According to HSE06+D3(BJ), In5Ga3Te4Se4 (Pm) has a calculated maximum gap around the Fermi energy of 1.030 eV and a calculated HOMO-LUMO energy gap ΔEHL of 1.030 eV.
According to r2SCAN+SOC, Pd₈AgGa₂ (C2/m) has a calculated electronic band gap of 0.00 eV.
According to PBEsol, the (100) surface of CaPt2AlGe (P4/nmm) (8.2 Å film) has a density of states within about 0.2 eV of the Fermi energy of 0.500 states/eV per atom.
According to BEEF-vdW, a Si atom occupying an O lattice site (Si_O) in rutile ruthenium dioxide (substituted fraction x = 1/16) (remark: doubtful: it includes the strain energy of another functional's geometry) has a substitution energy of 4.53 eV.
At the r2SCAN+rVV10 level, BaRh₂F₁₂ (P1̄) shows a largest single-site spin moment (m_max) of 1.056 μB.
At the HSE06 level, an In atom occupying a Si lattice site (In_Si) (site 1 of 2) in delta′-strontium metasilicate (substituted fraction x = 1/8) shows an a of 7.545 Å, a length of lattice vector b of 6.093 Å, a cell length c of 13.70 Å, a mean dopant-site bond length (CN = 4) of 2.063 Å and a volumetric strain based on volume per atom of 2.888 %.
According to r2SCAN, a Sb atom occupying a Ni lattice site (Sb_Ni) in H₂NiC₂N₄ (Pnnm) (substituted fraction x = 1/4) has an a of 6.791 Å, a length of lattice vector b of 8.593 Å, a cell length c of 3.359 Å, a mean dopant-site bond length (CN = 6) of 2.383 Å and a volumetric strain based on volume per atom of 8.082 %.
At the r2SCAN+SOC level, neutral Ga on the Pt site (Ga_Pt) in Ti₃Pt₂Ga (P4/mmm) (calculated in a cell of 24 atoms) shows a density of states within about 0.4 eV of the Fermi energy of 0.881 states/eV per atom.
According to HSE06, the (010) surface of Ag2ClBr (Fmm2) (11.8 Å film) has an average nearest-neighbour interatomic distance of 2.599 Å, a slab thickness between the outermost nuclei of 10.64 Å and a shortest interatomic contact of 2.553 Å.
At the PBEsol level, a neutral B interstitial (Bᵢ) in 211 MAX phase Ta₂AlC (32 atoms per supercell, pure elements as reference) shows a defect formation enthalpy ΔHf of 1.92 eV.
According to HSE06, a (101̄0)-oriented Cu₂FeAlO₄ surface (P3̄m1) (7.3 Å slab) (remark: doubtful: this k-mesh is coarse for a metal) has an E_vac − E_CBM of 4.38 eV.
At the r2SCAN level, a neutral Pd vacancy (site 2 of 5) in Mg3Pd12Al (P4/mmm) (32-atom cell) shows a density of states within about 0.4 eV of the Fermi energy of 0.748 states/eV per atom.